Computed values

[r2SCAN] Hf3Pd2Si4 (C2/m, No. 12): free-carrier plasma frequency = 2.95 eV, √⟨v_F²⟩ = 3.94 ×10⁵ m/s, ρλ = 24.2 ×10⁻¹⁶ Ω m², minimum plasma frequency = 2.70 eV, ħω_p (max) = 3.36 eV, figure of merit ρλ along the optimal transport axis = 19.8 ×10⁻¹⁶ Ω m²
[r²SCAN+rVV10] Cs4PtH6 (Im-3m): free-carrier plasma frequency = 1.84 eV, √⟨v_F²⟩ = 3.05 ×10⁵ m/s, ρλ = 48.9 ×10⁻¹⁶ Ω m², transport spin polarisation = 29 %
[r2SCAN] SrIr2Zn2 (I4/mmm, No. 139): free-carrier plasma frequency = 2.16 eV, √⟨v_F²⟩ = 3.94 ×10⁵ m/s, ρλ = 44.6 ×10⁻¹⁶ Ω m², minimum plasma frequency = 1.68 eV, ħω_p (max) = 2.90 eV, figure of merit ρλ along the optimal transport axis = 26.1 ×10⁻¹⁶ Ω m²
[r2SCAN] Cu2Au2Ge (C2/m): free-carrier plasma frequency = 6.69 eV, √⟨v_F²⟩ = 10.1 ×10⁵ m/s, ρλ = 12.2 ×10⁻¹⁶ Ω m², minimum plasma frequency = 5.36 eV, ħω_p (max) = 7.47 eV, figure of merit ρλ along the optimal transport axis = 10.3 ×10⁻¹⁶ Ω m²
[r2SCAN] Mg2ZrPd (Cmcm, No. 63): free-carrier plasma frequency = 3.11 eV, √⟨v_F²⟩ = 3.54 ×10⁵ m/s, ρλ = 19.2 ×10⁻¹⁶ Ω m², minimum plasma frequency = 2.67 eV, ħω_p (max) = 3.44 eV, figure of merit ρλ along the optimal transport axis = 15.6 ×10⁻¹⁶ Ω m²
[r2SCAN] CaCu4In (F-43m, No. 216): free-carrier plasma frequency = 5.19 eV, √⟨v_F²⟩ = 5.86 ×10⁵ m/s, ρλ = 11.8 ×10⁻¹⁶ Ω m²
[r2SCAN] Pd4Cu3Ga2 (P-3m1): free-carrier plasma frequency = 5.90 eV, √⟨v_F²⟩ = 9.73 ×10⁵ m/s, ρλ = 14.0 ×10⁻¹⁶ Ω m², minimum plasma frequency = 3.85 eV, ħω_p (max) = 6.69 eV, figure of merit ρλ along the optimal transport axis = 10.9 ×10⁻¹⁶ Ω m²
[r2SCAN] ZrTiCu4 (P4/mmm): free-carrier plasma frequency = 2.75 eV, √⟨v_F²⟩ = 3.37 ×10⁵ m/s, ρλ = 23.7 ×10⁻¹⁶ Ω m², minimum plasma frequency = 1.79 eV, ħω_p (max) = 3.11 eV, figure of merit ρλ along the optimal transport axis = 18.3 ×10⁻¹⁶ Ω m²
[r2SCAN] Pd13Se2 (P-1, No. 2): free-carrier plasma frequency = 2.78 eV, √⟨v_F²⟩ = 2.39 ×10⁵ m/s, ρλ = 16.8 ×10⁻¹⁶ Ω m², minimum plasma frequency = 2.49 eV, ħω_p (max) = 3.00 eV, figure of merit ρλ along the optimal transport axis = 15.6 ×10⁻¹⁶ Ω m²
[r2SCAN] ZrTi2Nb (Pmma): free-carrier plasma frequency = 3.36 eV, √⟨v_F²⟩ = 3.00 ×10⁵ m/s, ρλ = 14.2 ×10⁻¹⁶ Ω m², minimum plasma frequency = 2.52 eV, ħω_p (max) = 4.22 eV, figure of merit ρλ along the optimal transport axis = 9.29 ×10⁻¹⁶ Ω m²
[r2SCAN] ScMg5 (P4/mmm, No. 123): free-carrier plasma frequency = 5.08 eV, √⟨v_F²⟩ = 6.89 ×10⁵ m/s, ρλ = 14.3 ×10⁻¹⁶ Ω m², minimum plasma frequency = 4.66 eV, ħω_p (max) = 5.28 eV, figure of merit ρλ along the optimal transport axis = 13.5 ×10⁻¹⁶ Ω m²
[r2SCAN] LaMg4Pd2 (P42/mnm): free-carrier plasma frequency = 4.01 eV, √⟨v_F²⟩ = 4.95 ×10⁵ m/s, ρλ = 16.4 ×10⁻¹⁶ Ω m², minimum plasma frequency = 3.52 eV, ħω_p (max) = 4.84 eV, figure of merit ρλ along the optimal transport axis = 11.7 ×10⁻¹⁶ Ω m²
[r2SCAN] Y3Ni6Al2 (Im-3m, No. 229): free-carrier plasma frequency = 2.21 eV, √⟨v_F²⟩ = 2.36 ×10⁵ m/s, ρλ = 27.6 ×10⁻¹⁶ Ω m²
[r²SCAN+rVV10] Zr2GaTe (Cmcm): free-carrier plasma frequency = 3.03 eV, √⟨v_F²⟩ = 4.73 ×10⁵ m/s, ρλ = 26.6 ×10⁻¹⁶ Ω m², minimum plasma frequency = 2.21 eV, ħω_p (max) = 3.71 eV, figure of merit ρλ along the optimal transport axis = 17.7 ×10⁻¹⁶ Ω m²
[r2SCAN] SrAuAl (P-6m2, No. 187): free-carrier plasma frequency = 5.54 eV, √⟨v_F²⟩ = 7.27 ×10⁵ m/s, ρλ = 12.4 ×10⁻¹⁶ Ω m², minimum plasma frequency = 4.92 eV, ħω_p (max) = 5.82 eV, figure of merit ρλ along the optimal transport axis = 12.2 ×10⁻¹⁶ Ω m²
[r2SCAN] NdSe2 (P4/nmm, No. 129): free-carrier plasma frequency = 5.14 eV, √⟨v_F²⟩ = 13.1 ×10⁵ m/s, ρλ = 24.5 ×10⁻¹⁶ Ω m², minimum plasma frequency = 0.29 eV, ħω_p (max) = 6.29 eV, figure of merit ρλ along the optimal transport axis = 16.4 ×10⁻¹⁶ Ω m²
[r2SCAN] Sc5Ru (C2/m, No. 12): free-carrier plasma frequency = 1.91 eV, √⟨v_F²⟩ = 1.99 ×10⁵ m/s, ρλ = 29.3 ×10⁻¹⁶ Ω m², minimum plasma frequency = 1.61 eV, ħω_p (max) = 2.16 eV, figure of merit ρλ along the optimal transport axis = 24.3 ×10⁻¹⁶ Ω m²
[r2SCAN] Ta3Pt2N (P4_132, No. 213): free-carrier plasma frequency = 2.17 eV, √⟨v_F²⟩ = 2.13 ×10⁵ m/s, ρλ = 24.6 ×10⁻¹⁶ Ω m²
[r2SCAN] MnPt2Sn4 (R-3m, No. 166): free-carrier plasma frequency = 4.08 eV, √⟨v_F²⟩ = 7.77 ×10⁵ m/s, ρλ = 23.6 ×10⁻¹⁶ Ω m², minimum plasma frequency = 2.00 eV, ħω_p (max) = 4.79 eV, figure of merit ρλ along the optimal transport axis = 17.1 ×10⁻¹⁶ Ω m²
[r²SCAN+rVV10] La8As4Se3 (C2/m, No. 12): free-carrier plasma frequency = 2.79 eV, √⟨v_F²⟩ = 4.07 ×10⁵ m/s, ρλ = 29.1 ×10⁻¹⁶ Ω m², minimum plasma frequency = 2.63 eV, ħω_p (max) = 2.92 eV, figure of merit ρλ along the optimal transport axis = 27.7 ×10⁻¹⁶ Ω m²
[r2SCAN] Hf3TiPt2N (Immm, No. 71): free-carrier plasma frequency = 2.80 eV, √⟨v_F²⟩ = 3.71 ×10⁵ m/s, ρλ = 25.9 ×10⁻¹⁶ Ω m², minimum plasma frequency = 1.49 eV, ħω_p (max) = 3.69 eV, figure of merit ρλ along the optimal transport axis = 17.8 ×10⁻¹⁶ Ω m²
[r2SCAN] YPt8 (I4/mmm): free-carrier plasma frequency = 5.56 eV, √⟨v_F²⟩ = 4.22 ×10⁵ m/s, ρλ = 7.85 ×10⁻¹⁶ Ω m², minimum plasma frequency = 5.50 eV, ħω_p (max) = 5.66 eV, figure of merit ρλ along the optimal transport axis = 7.63 ×10⁻¹⁶ Ω m²
[r2SCAN] Nb6Mo5Pd (Immm, No. 71): free-carrier plasma frequency = 4.38 eV, √⟨v_F²⟩ = 4.93 ×10⁵ m/s, ρλ = 13.8 ×10⁻¹⁶ Ω m², minimum plasma frequency = 4.07 eV, ħω_p (max) = 4.87 eV, figure of merit ρλ along the optimal transport axis = 11.8 ×10⁻¹⁶ Ω m²
[r2SCAN] BaAu4Sn12 (Im-3): free-carrier plasma frequency = 3.02 eV, √⟨v_F²⟩ = 5.30 ×10⁵ m/s, ρλ = 31.2 ×10⁻¹⁶ Ω m²
[r2SCAN] Ba2BiZnO5 (Cmc2_1, No. 36): free-carrier plasma frequency = 1.36 eV, √⟨v_F²⟩ = 2.74 ×10⁵ m/s, ρλ = 75.4 ×10⁻¹⁶ Ω m², minimum plasma frequency = 0.36 eV, ħω_p (max) = 2.22 eV, figure of merit ρλ along the optimal transport axis = 28.9 ×10⁻¹⁶ Ω m²
[r2SCAN] Pd6In2P (P-62m, No. 189): free-carrier plasma frequency = 4.59 eV, √⟨v_F²⟩ = 6.23 ×10⁵ m/s, ρλ = 15.3 ×10⁻¹⁶ Ω m², minimum plasma frequency = 4.18 eV, ħω_p (max) = 5.32 eV, figure of merit ρλ along the optimal transport axis = 11.5 ×10⁻¹⁶ Ω m²
[r2SCAN] Zr5Co2 (C2/c, No. 15): free-carrier plasma frequency = 1.69 eV, √⟨v_F²⟩ = 1.75 ×10⁵ m/s, ρλ = 32.7 ×10⁻¹⁶ Ω m², minimum plasma frequency = 1.43 eV, ħω_p (max) = 1.94 eV, figure of merit ρλ along the optimal transport axis = 26.2 ×10⁻¹⁶ Ω m²
[r2SCAN] Sc2Ni4Pd2B (P4/mmm, No. 123): free-carrier plasma frequency = 2.79 eV, √⟨v_F²⟩ = 2.63 ×10⁵ m/s, ρλ = 18.3 ×10⁻¹⁶ Ω m², minimum plasma frequency = 1.82 eV, ħω_p (max) = 3.17 eV, figure of merit ρλ along the optimal transport axis = 14.5 ×10⁻¹⁶ Ω m²
[r2SCAN] Sr2Pd3Sn4Bi (P-4m2, No. 115): free-carrier plasma frequency = 3.76 eV, √⟨v_F²⟩ = 6.03 ×10⁵ m/s, ρλ = 23.0 ×10⁻¹⁶ Ω m², minimum plasma frequency = 2.49 eV, ħω_p (max) = 4.25 eV, figure of merit ρλ along the optimal transport axis = 18.4 ×10⁻¹⁶ Ω m²
[r2SCAN] Gd3CoAl3Ge2 (P-62m, No. 189): free-carrier plasma frequency = 2.28 eV, √⟨v_F²⟩ = 4.06 ×10⁵ m/s, ρλ = 40.8 ×10⁻¹⁶ Ω m², minimum plasma frequency = 2.22 eV, ħω_p (max) = 2.38 eV, figure of merit ρλ along the optimal transport axis = 36.2 ×10⁻¹⁶ Ω m²
[r2SCAN] Ta6Mo2Rh (C2/m, No. 12): free-carrier plasma frequency = 4.27 eV, √⟨v_F²⟩ = 5.61 ×10⁵ m/s, ρλ = 16.2 ×10⁻¹⁶ Ω m², minimum plasma frequency = 3.66 eV, ħω_p (max) = 4.94 eV, figure of merit ρλ along the optimal transport axis = 13.0 ×10⁻¹⁶ Ω m²
[r2SCAN] Fe2Rh5Ir5 (P-1, No. 2): free-carrier plasma frequency = 3.08 eV, √⟨v_F²⟩ = 2.26 ×10⁵ m/s, ρλ = 12.8 ×10⁻¹⁶ Ω m², minimum plasma frequency = 2.64 eV, ħω_p (max) = 3.39 eV, figure of merit ρλ along the optimal transport axis = 11.0 ×10⁻¹⁶ Ω m²